Relaxed structures from a DFT study of interstitial Ta in MgZnSe2 (P-4m2)

They can include metastable forms and reference structures, such as a clean host or a free molecule. Learned potentials proposed many of the starting structures, and made any amorphous part.

A periodic cell (Mg24Se48TaZn24, charge +4, net moment 1 μB), relaxed in r2SCAN+rVV10:
97
Lattice="0 8.1612 11.6317 8.1612 -12.2419 0 8.1612 12.2419 0" pbc="T T T"
Mg 4.124 -4.106 0.013
Mg 16.136 -0.209 0.002
Ta 2.082 2.03 0.001
Mg 4.331 4.286 0.002
Mg 8.153 8.133 0.017
Se 8.256 -10.203 1.464
Se 8.183 -2.024 1.528
Se 12.258 -2.019 1.528
Se 4.056 2.043 1.475
Se 8.216 2.044 1.46
Se 12.222 2.046 1.461
Se 8.19 6.112 1.535
Se 12.243 6.117 1.531
Se 4.104 6.2 1.548
Se 8.173 -6.054 1.557
Se 4.108 -2.099 1.586
Se 8.169 10.144 1.582
Zn 6.093 -6.069 2.891
Zn 10.223 -6.046 2.888
Zn 6.185 -2.083 2.922
Zn 10.218 -2.016 2.887
Zn 10.214 2.071 2.895
Zn 10.216 6.123 2.929
Zn 6.174 6.178 2.894
Zn 10.217 10.148 2.932
Zn 6.093 10.171 2.917
Zn 6.57 2.038 3.171
Zn 13.857 2.037 3.176
Zn 2.061 2.058 3.208
Se 6.142 -4.087 4.31
Se 10.226 -4.048 4.277
Se 2.061 -0.033 4.309
Se 6.129 -0.016 4.293
Se 10.219 0.022 4.259
Se 6.119 4.112 4.262
Se 10.205 4.077 4.289
Se 14.315 4.109 4.265
Se 2.055 4.156 4.303
Se 10.224 8.147 4.308
Se 6.14 8.161 4.308
Se 6.153 12.228 4.295
Mg 8.197 -4.083 5.778
Mg 8.204 -0.003 5.785
Mg 12.231 0.003 5.786
Mg 4.119 4.081 5.82
Mg 8.161 4.106 5.795
Mg 12.258 4.121 5.789
Mg 16.315 4.092 5.822
Mg 4.089 8.157 5.781
Mg 8.184 8.172 5.812
Mg 12.26 8.164 5.822
Mg 4.107 0.029 5.854
Mg 8.174 12.274 5.853
Se 8.155 -6.097 7.34
Se 8.133 -2.037 7.326
Se 8.144 2.037 7.318
Se 12.283 2.049 7.315
Se 4.08 2.07 7.341
Se 4.118 6.136 7.334
Se 8.18 6.125 7.319
Se 12.253 6.12 7.33
Se 4.148 10.207 7.323
Se 8.193 10.216 7.316
Se 12.252 10.216 7.323
Se 8.197 14.317 7.337
Zn 10.22 -2.034 8.432
Zn 10.209 2.526 8.408
Zn 2.054 5.681 8.447
Zn 6.08 -2.021 8.713
Zn 6.1 2.091 8.714
Zn 6.181 6.091 8.708
Zn 14.254 6.101 8.719
Zn 10.215 6.19 8.693
Zn 6.202 10.222 8.704
Zn 10.217 10.223 8.698
Zn 10.217 14.253 8.736
Zn 6.168 14.354 8.699
Se 6.203 8.166 10.041
Se 6.207 12.279 10.038
Se 6.091 0.025 10.058
Se 6.138 4.091 10.108
Se 14.306 4.098 10.11
Se 10.222 4.157 10.128
Se 10.217 8.194 10.069
Se 14.245 8.171 10.058
Se 10.224 12.238 10.085
Se 10.239 -0.068 10.168
Se 2.059 8.209 10.161
Se 10.217 16.277 10.156
Mg 7.992 0.199 11.63
Mg 8.163 4.123 11.629
Mg 12.281 4.137 11.62
Mg 4.316 7.944 11.629
Mg 8.217 8.133 11.607
Mg 12.22 8.138 11.606
Mg 8.215 12.283 11.61
Mg 12.232 12.285 11.614

A periodic cell (Mg12Se24TaZn12, charge -2, net moment 1 μB), relaxed in r2SCAN+rVV10 with forces of up to 0.12 eV/Å left:
49
Lattice="-4.0806 -8.1612 -5.8158 4.0806 -8.1612 5.8158 -8.1612 4.0806 5.8158" pbc="T T T"
Zn -2.132 -10.238 -3.01
Zn -6.108 -6.109 -2.826
Se -6.275 -8.178 -1.566
Se -2.212 -8.233 -1.626
Se -6.117 -4.089 -1.627
Se -2.05 -4.361 -1.471
Se -2.136 -11.982 -1.297
Mg -4.268 -7.987 -0.098
Mg -8.061 -4.148 -0.065
Mg -4.189 -4.013 -0.055
Mg -0.216 -8.244 -0.049
Mg -0.023 -0.097 -0.018
Mg -0.013 -12.217 0.088
Mg -4.256 -12.029 0.146
Se 0.728 -6.23 1.154
Se -0.051 -14.357 1.465
Se -4.295 -9.963 1.531
Se -8.236 -6.173 1.498
Se -4.153 -6.019 1.54
Se -0.108 -2.167 1.507
Se -8.185 -2.111 1.507
Se -4.09 -2.013 1.546
Se 0.363 -10.239 1.599
Zn -2.358 -8.638 1.951
Zn -10.228 -2.172 2.813
Ta -0.152 -7.915 2.913
Zn -6.182 -6.123 2.872
Zn -6.137 -2.089 2.904
Zn -6.23 -10.136 2.988
Zn -1.946 -6.057 3.046
Zn -2.129 -2.079 2.951
Zn 0.747 -5.804 3.922
Se -6.109 -12.244 4.341
Se 2.08 -8.608 4.279
Se -6.236 -4.134 4.261
Se -6.102 -0.003 4.251
Se -6.136 -8.101 4.374
Se -2.234 -3.98 4.434
Se -1.95 -8.869 4.596
Mg -4.025 -8.218 5.797
Mg -8.147 -0.113 5.767
Mg 0.052 -8.034 5.879
Mg -4.14 -0.158 5.92
Mg -4.307 -3.966 5.982
Se -3.865 -6.167 7.266
Se 0.055 -5.994 7.366
Se -4.162 -2.031 7.576
Zn -5.772 -6.523 8.718
Zn -1.932 -6.099 8.761

A periodic cell (Mg12Se24TaZn12, net moment 1 μB), relaxed in r2SCAN+rVV10:
49
Lattice="-4.0806 -8.1612 -5.8158 4.0806 -8.1612 5.8158 -8.1612 4.0806 5.8158" pbc="T T T"
Zn -6.251 -6.103 -2.967
Zn -2.13 -6.157 -2.9
Zn -2.035 -10.168 -2.812
Se -2.06 -12.295 -1.589
Se -6.188 -4.08 -1.582
Se -6.322 -8.066 -1.487
Se -2.095 -8.143 -1.452
Se -2.06 -4.148 -1.508
Mg -8.217 -4.106 -0.06
Mg -4.142 -4.097 -0.059
Mg -0.041 -12.317 -0.02
Mg -4.213 -8.161 -0.045
Mg 0.009 -8.184 0.018
Mg -8.136 -7.854 0.268
Se -3.914 -2.002 1.265
Se -4.105 -10.236 1.413
Se -0.082 -14.336 1.535
Se -0.013 -10.266 1.489
Se -4.161 -6.125 1.472
Se -0.065 -6.126 1.503
Se -8.303 -2.087 1.472
Se 0.105 -2.032 1.498
Se -8.108 -5.898 1.758
Zn -6.282 -2.082 2.731
Zn -6.138 -10.238 2.772
Zn -2.074 -10.233 2.836
Zn -2.147 -6.187 2.842
Zn -1.9 -2.05 2.778
Zn 1.979 -10.282 2.934
Zn -6.018 -6.119 3.048
Ta -4.141 -2.063 4.119
Se -6.168 -12.23 4.221
Se -6.173 -8.257 4.24
Se -2.105 -8.21 4.213
Se 2.053 -8.148 4.162
Se -2.207 -4.212 4.301
Se -5.965 -4.187 4.526
Se -5.971 0.045 4.485
Mg -0.014 -8.126 5.662
Mg -0.074 -4.105 5.698
Mg -4.123 -8.229 5.756
Mg 4.037 -8.165 5.762
Mg -8.151 -0.015 5.802
Mg -4.002 -4.44 6.071
Se -4.096 -2.067 7.101
Se -0.068 -6.128 7.237
Se -4.052 -6.409 7.538
Zn -6.132 -2.045 8.574
Zn -1.945 -6.19 8.806

A periodic cell (Mg12Se24TaZn12, charge +4, net moment 1 μB), relaxed in r2SCAN+rVV10 with forces of up to 0.16 eV/Å left:
49
Lattice="-4.0806 -8.1612 -5.8158 4.0806 -8.1612 5.8158 -8.1612 4.0806 5.8158" pbc="T T T"
Zn -2.114 -10.099 -2.918
Zn -6.029 -6.142 -2.92
Se -6.169 -8.169 -1.557
Se -2.063 -8.147 -1.47
Se -6.2 -4.142 -1.523
Se -2.054 -4.141 -1.477
Se -2.196 -12.322 -1.447
Mg -0.041 -8.238 0.033
Mg -8.17 -8.098 0.005
Mg -4.139 -8.125 -0.037
Mg -4.137 -4.16 -0.045
Mg -12.203 -4.091 0.021
Mg -0.018 -12.279 0.087
Mg -8.207 -4.139 0.066
Mg -4.072 -11.915 0.373
Se 0.032 -14.324 1.535
Se -4.323 -6.138 1.531
Se -8.14 -2.071 1.53
Se -0.027 -2.068 1.531
Se -0.027 -10.216 1.58
Se -8.235 -6.158 1.627
Se -0.014 -6.109 1.746
Se -4.078 -2.344 1.74
Se -4.031 -9.928 1.767
Zn 1.986 -10.348 2.904
Zn -2.467 -6.142 2.886
Zn -10.163 -2.065 2.9
Zn -1.981 -2.03 2.932
Zn -1.958 -10.266 3.004
Zn -6.203 -2.108 2.985
Zn -6.074 -10.167 3.095
Zn -6.275 -6.113 3.056
Se -6.118 -12.288 4.28
Se 1.913 -8.114 4.347
Ta 0.009 -6.144 4.261
Se -6.091 -0.026 4.269
Se -6.158 -8.134 4.406
Se -1.909 -8.083 4.411
Se -1.885 -4.186 4.396
Se -6.148 -4.082 4.413
Mg -8.133 0.062 5.756
Mg -4.128 -8.149 5.925
Mg -4.095 -4.134 5.865
Mg 0.03 -8.531 6.151
Se 0.009 -6.146 7.127
Se -3.868 -2.028 7.287
Se -4.132 -6.105 7.417
Zn -2.119 -6.151 8.749
Zn -5.677 -2.048 8.72

A periodic cell (Mg12Se24TaZn12, charge +4, net moment 1 μB), relaxed in r2SCAN+rVV10 with forces of up to 0.11 eV/Å left:
49
Lattice="-4.0806 -8.1612 -5.8158 4.0806 -8.1612 5.8158 -8.1612 4.0806 5.8158" pbc="T T T"
Zn -5.618 -6.126 -3.01
Ta -8.142 -6.128 -1.752
Se -1.995 -12.245 -1.633
Se -2.037 -8.197 -1.614
Se -6.255 -8.086 -1.565
Se -6.267 -4.157 -1.555
Se -2.066 -4.043 -1.494
Mg -4.044 -12.147 -0.176
Mg -4.043 -8.147 -0.065
Mg -0.041 -8.204 -0.018
Mg -4.094 -4.12 -0.002
Mg -0.04 -4.053 0.032
Mg -8.117 -3.78 0.295
Se -8.147 -6.132 1.266
Se 0.263 -14.263 1.371
Se -4.11 -10.214 1.435
Se 0.039 -6.136 1.448
Se -0.08 -10.231 1.538
Se -4.051 -6.151 1.462
Se -4.098 -2.05 1.491
Se -0.028 -2.012 1.524
Se -8.085 -1.776 1.676
Zn -2.122 -10.081 2.804
Zn -10.222 -6.132 2.82
Zn -6.054 -6.13 2.803
Zn -1.99 -6.122 2.805
Zn -2.077 -2.165 2.814
Zn -6.045 -10.167 2.857
Zn 1.976 -6.165 2.907
Zn -6.025 -2.102 2.923
Zn 1.885 -10.192 2.956
Zn -10.121 -1.999 3.015
Se -6.144 -8.153 4.185
Se -2.052 -8.129 4.249
Se -6.185 -4.13 4.22
Se -2.049 -4.122 4.244
Se -5.94 -12.345 4.308
Se 2.04 -8.158 4.313
Se -5.96 0.102 4.333
Mg -0.023 -8.256 5.731
Mg -8.156 -8.09 5.731
Mg -4.113 -8.127 5.7
Mg -4.119 -4.126 5.692
Mg -8.158 4.029 5.78
Mg -4.033 -0.316 6.1
Se -4.325 -6.125 7.247
Se 0.032 -6.102 7.433
Se -4.059 -2.317 7.477
Zn -2.533 -6.133 8.675

A periodic cell (Mg24Se48TaZn24, charge +4, net moment 1 μB), relaxed in r2SCAN+rVV10 with forces of up to 0.12 eV/Å left:
97
Lattice="0 8.1612 11.6317 8.1612 -12.2419 0 8.1612 12.2419 0" pbc="T T T"
Mg 8.139 -8.156 0.018
Mg 12.239 -4.093 0.007
Mg 8.188 4.083 0.011
Mg 8.138 8.107 -0.001
Se 8.373 -1.995 1.384
Se 7.946 10.246 1.387
Se 12.246 -2.017 1.483
Se 4.081 2.048 1.498
Se 12.241 2.064 1.54
Se 4.079 6.122 1.549
Se 12.243 6.146 1.498
Se 8.147 -10.197 1.564
Se 8.139 -6.111 1.575
Se 4.075 -2.006 1.635
Se 8.162 2.037 1.556
Se 8.187 6.125 1.575
Zn 2.057 2.183 2.817
Zn 6.098 2.204 2.817
Zn 6.085 -6.23 2.853
Zn 10.213 -6.122 2.918
Zn 6.642 -2.005 2.89
Zn 10.313 -2.021 2.939
Zn 10.216 2.061 2.918
Zn 14.255 2.066 2.935
Zn 10.24 6.012 2.86
Zn 6.11 6.12 2.914
Zn 9.68 10.239 2.89
Zn 6.014 10.226 2.955
Ta 4.081 -2.008 4.068
Se 10.177 -4.067 4.276
Se 5.973 -3.964 4.292
Se 5.967 -0.06 4.295
Se 2.189 -0.049 4.294
Se 10.177 0.016 4.286
Se 14.298 0.022 4.299
Se 2.038 4.08 4.309
Se 6.119 4.089 4.318
Se 10.209 4.091 4.317
Se 14.267 4.1 4.328
Se 6.148 8.172 4.277
Se 10.349 8.278 4.289
Mg 8.159 -8.147 5.826
Mg 8.191 -4.047 5.847
Mg 8.184 0.018 5.848
Mg 12.231 -0.006 5.814
Mg 12.232 3.988 5.842
Mg 8.167 4.087 5.829
Mg 4.074 4.181 5.817
Mg 4.08 8.193 5.793
Mg 8.134 8.189 5.845
Mg 8.129 12.257 5.855
Mg 4.077 0.337 6.09
Mg 12.244 7.892 6.091
Se 12.24 10.238 7.081
Se 8.138 -6.099 7.321
Se 8.188 -2.013 7.326
Se 8.148 2.053 7.34
Se 8.186 6.139 7.319
Se 4.08 6.186 7.348
Se 4.074 10.208 7.338
Se 8.131 10.22 7.327
Se 8.179 14.299 7.338
Se 12.24 1.987 7.37
Se 4.08 2.29 7.52
Se 12.238 5.916 7.488
Zn 6.187 -2.012 8.688
Zn 10.23 -2.003 8.737
Zn 10.202 2.022 8.72
Zn 2.028 6.16 8.677
Zn 6.133 6.158 8.676
Zn 6.082 10.236 8.729
Zn 10.135 10.235 8.682
Zn 6.121 14.261 8.723
Zn 6.194 2.101 8.803
Zn 10.146 6.091 8.79
Zn 14.337 6.08 8.784
Zn 10.134 14.338 8.794
Se 10.253 8.209 10.036
Se 14.228 8.205 10.037
Se 6.111 0 10.078
Se 10.175 0.009 10.127
Se 10.204 4.045 10.117
Se 2 4.167 10.127
Se 6.158 4.163 10.136
Se 2.007 8.171 10.089
Se 6.135 8.172 10.09
Se 6.146 12.241 10.127
Se 10.219 12.244 10.077
Se 6.124 16.286 10.121
Mg 8.103 -3.968 11.55
Mg 4.074 3.995 11.516
Mg 4.073 8.297 11.496
Mg 8.201 8.268 11.539
Mg 8.195 4.026 11.628
Mg 12.241 8.21 11.627
Mg 12.246 12.221 11.61
Mg 4.08 12.292 11.601

A periodic cell (Mg24Se48TaZn24, charge +4, net moment 1 μB), relaxed in r2SCAN+rVV10:
97
Lattice="0 8.1612 11.6317 8.1612 -12.2419 0 8.1612 12.2419 0" pbc="T T T"
Mg 7.917 -7.897 0.004
Mg 4.109 -4.124 0.01
Mg 4.303 -0.264 -0.001
Mg 16.074 -0.266 0.005
Mg 8.148 8.115 0.011
Se 8.269 -10.201 1.339
Se 3.96 2.041 1.33
Se 8.219 2.038 1.44
Se 12.221 2.035 1.449
Se 8.172 -2.026 1.526
Se 12.245 -2.03 1.521
Se 8.186 6.105 1.542
Se 12.24 6.104 1.536
Se 8.16 -6.027 1.588
Se 4.104 -2.127 1.598
Se 4.108 6.209 1.585
Se 8.15 10.111 1.594
Zn 6.08 -6.07 2.913
Zn 10.217 -6.061 2.924
Zn 6.183 -2.106 2.933
Zn 10.21 -2.026 2.887
Zn 10.22 2.045 2.882
Zn 10.217 6.112 2.929
Zn 6.186 6.188 2.925
Zn 6.071 10.148 2.925
Zn 10.208 10.142 2.934
Zn 2.049 2.045 3.093
Zn 13.87 2.016 3.146
Zn 6.605 2.029 3.168
Se 6.108 4.091 4.248
Se 14.311 4.085 4.247
Se 6.126 -4.095 4.338
Se 10.207 -4.047 4.291
Se 2.049 -0.023 4.269
Se 6.118 -0.02 4.28
Se 10.214 0.012 4.261
Se 2.044 4.116 4.27
Se 10.214 4.056 4.272
Se 10.21 8.136 4.303
Se 6.12 8.166 4.339
Se 6.144 12.217 4.288
Mg 8.189 -4.095 5.803
Mg 4.084 0.022 5.825
Mg 8.194 -0.016 5.785
Mg 12.23 -0.017 5.79
Mg 4.095 4.067 5.798
Mg 8.169 4.089 5.774
Mg 12.257 4.089 5.774
Mg 16.316 4.066 5.802
Mg 4.059 8.155 5.812
Mg 8.181 8.163 5.823
Mg 12.233 8.156 5.83
Mg 8.179 12.26 5.831
Se 8.148 -6.131 7.333
Se 8.129 -2.041 7.344
Se 8.141 2.032 7.307
Se 12.288 2.032 7.307
Se 4.068 2.059 7.321
Se 4.111 6.11 7.333
Se 8.198 6.1 7.304
Se 12.245 6.094 7.309
Se 8.174 10.213 7.318
Se 12.231 10.215 7.311
Se 8.19 14.299 7.324
Se 4.116 10.204 7.358
Zn 10.215 2.466 8.415
Zn 10.198 -2.007 8.49
Zn 2.051 5.679 8.454
Zn 6.06 -2.029 8.701
Zn 6.09 2.097 8.69
Zn 6.19 6.07 8.691
Zn 14.243 6.067 8.696
Zn 10.219 6.159 8.694
Zn 6.189 10.206 8.715
Zn 10.206 10.208 8.698
Zn 10.211 14.236 8.714
Zn 6.172 14.326 8.694
Se 6.058 0.027 10.034
Se 6.172 8.142 10.035
Se 14.221 8.145 10.027
Se 6.187 12.265 10.045
Se 6.125 4.08 10.104
Se 10.213 4.129 10.116
Se 14.298 4.073 10.102
Se 10.203 8.174 10.065
Se 10.204 12.225 10.083
Se 10.208 16.256 10.146
Se 10.195 0.093 10.2
Se 2.028 8.075 10.203
Ta 2.033 10.2 11.423
Mg 8.154 4.123 11.622
Mg 12.27 4.12 11.62
Mg 8.192 8.125 11.594
Mg 12.208 8.124 11.595
Mg 8.197 12.285 11.612
Mg 12.213 12.276 11.609
Mg 4.31 12.502 11.629

A periodic cell (Mg12Se24TaZn12, charge +5), relaxed in HSE06:
49
Lattice="-4.0806 -8.1612 -5.8158 4.0806 -8.1612 5.8158 -8.1612 4.0806 5.8158" pbc="T T T"
Zn -2.09 -10.2 -2.905
Zn -6.561 -6.169 -2.63
Zn -2.052 -6.133 -2.591
Se -2.163 -12.241 -1.576
Se -6.126 -8.224 -1.551
Se -6.023 -4.094 -1.576
Se -2.083 -8.213 -1.5
Se -2.025 -4.046 -1.51
Mg -0.331 -12.024 0.018
Mg -8.09 -8.173 0.04
Mg -4.132 -8.152 -0.001
Mg -7.889 -4.281 0.036
Mg -4.028 -4.148 0.03
Mg -0.025 -4.128 0.046
Mg -0.253 -0.275 -0.04
Mg -0.093 -8.128 0.064
Se 0.078 -14.318 1.414
Se -8.268 -1.989 1.417
Se -4.057 -10.197 1.508
Se -4.054 -6.163 1.547
Se -0.035 -6.121 1.536
Se -4.092 -2.054 1.461
Se -0.044 -10.157 1.567
Se -8.157 -6.173 1.606
Se -0.012 -2.106 1.552
Zn -6.138 -10.205 2.6
Zn -6.068 -5.683 2.666
Zn -2.075 -10.166 2.929
Zn 1.958 -10.21 2.922
Zn -2.013 -6.078 2.934
Zn 1.958 -6.114 2.904
Zn -2.073 -2.096 2.861
Zn -5.615 -2.048 3.269
Se 1.963 -8.159 4.23
Se -2.022 -8.144 4.266
Se -2.13 -4.065 4.283
Se -6.09 -12.146 4.419
Se -6.194 -8.253 4.411
Se -6.176 -4.068 4.402
Se -6.106 0.004 4.387
Mg -0.105 -4.017 5.746
Ta -6.136 -10.196 5.826
Mg -0.01 -8.169 5.788
Mg -3.917 -7.839 5.769
Mg -4.072 -4.053 5.852
Se -0.021 -6.081 7.26
Se -4.114 -6.033 7.438
Se -4.158 -2.028 7.363
Zn -2.023 -6.577 8.435

A periodic cell (Mg12Se24TaZn12, charge +4, net moment 1 μB), relaxed in HSE06:
49
Lattice="-4.0806 -8.1612 -5.8158 4.0806 -8.1612 5.8158 -8.1612 4.0806 5.8158" pbc="T T T"
Zn -2.084 -10.204 -2.891
Zn -6.503 -6.151 -2.661
Zn -2.053 -6.132 -2.649
Se -2.136 -12.244 -1.554
Se -6.047 -4.08 -1.555
Se -6.128 -8.211 -1.545
Se -2.075 -8.201 -1.497
Se -2.029 -4.055 -1.507
Mg -0.258 -12.073 0.023
Mg -8.107 -8.172 0.031
Mg -4.124 -8.153 0
Mg -7.961 -4.23 0.028
Mg -4.04 -4.135 0.022
Mg -0.028 -4.125 0.046
Mg -0.194 -0.217 -0.026
Mg -0.079 -8.133 0.061
Se 0.039 -14.313 1.464
Se -4.07 -10.195 1.511
Se -4.058 -6.153 1.54
Se -0.028 -6.123 1.542
Se -0.005 -2.097 1.545
Se -8.231 -2.005 1.461
Se -4.082 -2.05 1.47
Se -0.038 -10.164 1.561
Se -8.173 -6.164 1.581
Zn -6.143 -10.208 2.654
Zn -6.088 -5.748 2.684
Zn -2.071 -10.167 2.921
Zn 1.965 -10.205 2.931
Zn -2.02 -6.089 2.937
Zn 1.975 -6.117 2.914
Zn -2.058 -2.086 2.866
Zn -5.7 -2.046 3.205
Se 1.98 -8.159 4.254
Se -2.031 -8.147 4.277
Se -2.111 -4.066 4.285
Se -6.098 -12.187 4.37
Se -6.18 -8.217 4.37
Se -6.174 -4.073 4.38
Se -6.118 0.004 4.37
Ta -6.143 -10.199 5.824
Mg -0.012 -8.166 5.79
Mg -3.955 -7.927 5.792
Mg -4.075 -4.057 5.837
Mg -0.085 -4.026 5.76
Se -0.026 -6.087 7.274
Se -4.128 -6.047 7.406
Se -4.151 -2.032 7.351
Zn -2.046 -6.5 8.473

A periodic cell (Mg12Se24TaZn12, charge +3, net moment 2 μB), relaxed in HSE06:
49
Lattice="-4.0806 -8.1612 -5.8158 4.0806 -8.1612 5.8158 -8.1612 4.0806 5.8158" pbc="T T T"
Zn -6.003 -6.175 -2.864
Se -6.171 -8.227 -1.567
Se -2.112 -4.04 -1.554
Se -2.011 -12.239 -1.502
Se -2.019 -8.204 -1.518
Se -5.957 -3.999 -1.47
Mg -4.106 -8.228 -0.096
Mg 0.008 -12.293 0.034
Mg -8.153 -4.076 0.027
Mg -0.007 -0.065 0.016
Mg -3.973 -4.437 0.234
Se -4.061 -2.092 1.296
Se 0.01 -14.331 1.508
Se -4.285 -10.228 1.455
Se -8.124 -6.147 1.475
Se -0.004 -6.128 1.478
Se 0.056 -2.091 1.492
Se -8.173 -2.047 1.529
Se 0.019 -10.203 1.65
Se -4.065 -6.399 1.668
Zn -2.37 -10.209 2.763
Zn -1.954 -2.078 2.836
Zn -6.177 -6.174 2.942
Zn -10.142 -6.143 2.875
Zn -1.963 -6.149 2.897
Zn 1.983 -6.051 2.874
Zn -10.216 -2.147 2.863
Zn -6.155 -2.084 2.875
Zn -6.245 -10.205 2.988
Se -2.058 -4.102 4.221
Se -6.098 -0.053 4.242
Se -6.127 -12.236 4.347
Ta 0.035 -10.231 4.291
Se -1.888 -8.275 4.324
Se 1.922 -8.265 4.305
Se -6.102 -4.105 4.257
Se -6.122 -8.175 4.353
Mg -0.019 -4.069 5.727
Mg -4.056 -8.241 5.789
Mg -8.133 -4.062 5.785
Mg -4.069 -4.032 5.76
Mg -4.1 -0.057 5.831
Mg -8.124 -0.006 5.772
Mg 0.004 -7.892 6.099
Se -3.852 -6.13 7.206
Se -4.138 -2.086 7.375
Se 0.081 -5.896 7.498
Zn -5.728 -6.142 8.581
Zn -1.972 -6.107 8.83

A periodic cell (Mg12Se24TaZn12, charge +2, net moment 3 μB), relaxed in HSE06:
49
Lattice="-4.0806 -8.1612 -5.8158 4.0806 -8.1612 5.8158 -8.1612 4.0806 5.8158" pbc="T T T"
Zn -6.113 -6.213 -2.932
Zn -2.02 -10.454 -2.732
Zn -2.019 -5.892 -2.737
Se -5.893 -4.098 -1.695
Se -2.059 -8.176 -1.552
Se -6.135 -8.161 -1.483
Se -1.991 -3.924 -1.47
Se -2.063 -12.405 -1.438
Mg -7.839 -4.088 -0.213
Mg -4.12 -8.188 0.033
Mg -4.036 -4.073 0.038
Se -0.023 -10.21 1.424
Se 0.074 -14.413 1.486
Se -4.099 -6.128 1.504
Se -0.065 -6.092 1.473
Se -8.199 -6.031 1.504
Ta -10.185 -4.091 1.519
Se -8.197 -2.138 1.494
Se -4.077 -2.021 1.513
Se 0.061 -1.938 1.521
Se -4.106 -10.222 1.555
Zn -2.02 -10.146 2.85
Zn -6.091 -6.075 2.928
Zn -2.073 -6.122 2.914
Zn -6.084 -2.09 2.92
Zn -2.071 -2.002 2.939
Zn -6.116 -10.172 2.972
Se 1.822 -8.167 4.165
Se -2.103 -8.166 4.287
Se -6.135 -8.123 4.29
Se -6.087 -4.078 4.317
Se -2.024 -4.064 4.259
Se -6.106 -0.043 4.291
Se -6.095 -12.241 4.486
Mg 3.806 -8.188 5.584
Mg -8.128 -8.213 5.816
Mg -4.116 -8.152 5.822
Mg -0.105 -8.137 5.833
Mg -8.131 -4.056 5.785
Mg -4.03 -4.072 5.824
Mg -8.089 0.042 5.83
Mg -4.102 -0.015 5.84
Mg -0.061 -4.09 5.858
Se -4.031 -6.114 7.36
Se -0.01 -6.117 7.379
Se -4.058 -2.046 7.377
Zn -6.148 -6.092 8.589
Zn -6.172 -2.066 8.611
Zn -2.023 -6.147 8.797

A periodic cell (Mg12Se24TaZn12, charge +1, net moment 2 μB), relaxed in HSE06:
49
Lattice="-4.0806 -8.1612 -5.8158 4.0806 -8.1612 5.8158 -8.1612 4.0806 5.8158" pbc="T T T"
Zn -6.134 -6.243 -2.964
Zn -2.019 -10.5 -2.69
Zn -1.997 -5.806 -2.706
Se -5.898 -4.145 -1.694
Se -2.083 -12.494 -1.447
Se -2.073 -8.416 -1.445
Se -6.155 -8.145 -1.434
Se -1.976 -3.863 -1.381
Mg -7.84 -4.116 -0.185
Mg -4.12 -8.203 0.065
Mg -8.189 -8.118 0.093
Mg -4.063 -4.047 0.06
Se -0.111 -14.484 1.355
Se -0.023 -10.269 1.431
Se -8.008 -2.164 1.394
Se -4.1 -6.117 1.52
Se -0.059 -6.107 1.455
Se -4.038 -1.999 1.547
Se -4.116 -10.238 1.59
Se -8.218 -5.977 1.587
Se 0.099 -1.879 1.598
Ta -10.189 -3.858 1.73
Zn -2.014 -10.187 2.872
Zn -2.057 -6.117 2.907
Zn -6.064 -2.066 2.93
Zn -6.118 -10.187 3.02
Zn -6.1 -6.062 2.951
Zn -2.028 -1.978 2.964
Se 1.814 -8.217 4.144
Se -2.073 -8.164 4.269
Se -6.121 -8.117 4.32
Se -6.077 -4.059 4.348
Se -2.017 -4.065 4.271
Se -6.106 -0.02 4.343
Se -6.096 -12.204 4.544
Mg 3.8 -8.244 5.581
Mg -8.157 -8.268 5.803
Mg -4.072 -8.174 5.829
Mg -0.087 -8.134 5.84
Mg -8.145 -4.105 5.797
Mg -4.019 -4.069 5.842
Mg -0.05 -4.095 5.871
Mg -8.075 0.096 5.909
Se -4.033 -6.121 7.37
Se -0.069 -6.118 7.4
Se -4.047 -2.038 7.389
Zn -6.158 -6.132 8.589
Zn -6.172 -2.125 8.61
Zn -2.05 -6.113 8.854

A periodic cell (Mg12Se24TaZn12, net moment 1 μB), relaxed in HSE06:
49
Lattice="-4.0806 -8.1612 -5.8158 4.0806 -8.1612 5.8158 -8.1612 4.0806 5.8158" pbc="T T T"
Zn -6.106 -6.013 -2.9
Zn -2.533 -9.689 -2.405
Se -2.163 -4.09 -1.727
Se -2.037 -12.561 -1.55
Se -6.069 -4.038 -1.477
Se -1.952 -7.683 -1.285
Se -6.271 -7.786 -1.24
Mg -4.102 -8.042 0.032
Mg -8.142 -4.162 0.028
Mg -4.001 -3.997 0.046
Mg -4.024 -12.223 0.096
Mg -8.39 -7.966 0.189
Se 0.173 -2.247 0.767
Se -0.032 -14.376 1.443
Se -0.014 -10.208 1.418
Se -8.07 -2.051 1.448
Se -4.013 -10.129 1.491
Se -4.136 -6.051 1.573
Se 0.019 -6.009 1.572
Se -3.765 -2.038 1.609
Se -8.396 -5.995 1.759
Zn -5.905 -2.074 2.724
Zn -10.169 -1.982 2.694
Zn -6.051 -10.17 2.862
Zn -1.998 -10.246 2.904
Zn -2.138 -6.358 2.904
Zn -6.241 -6.079 2.876
Ta 0.051 -3.503 2.88
Zn -1.488 -1.546 3.375
Se -6.017 -0.077 4.13
Se -6.023 -12.224 4.194
Se 2.019 -8.305 4.207
Se -1.964 -8.284 4.33
Se -6.12 -8.15 4.261
Se -1.933 -4.376 4.296
Se -6.058 -4.029 4.262
Mg -8.188 -0.302 5.341
Mg -4.015 -4.053 5.739
Mg -8.141 -8.202 5.78
Mg -4.06 -8.183 5.755
Mg -8.017 -4.027 5.841
Mg 0.077 -8.233 5.874
Se -4.026 -6.11 7.237
Se -3.995 -2.021 7.246
Se 0.054 -6.136 7.33
Zn -6.084 -6.167 8.568
Zn -2.011 -6.138 8.676
Zn -5.969 -2.274 8.651
Mg -4.042 -4.044 11.404
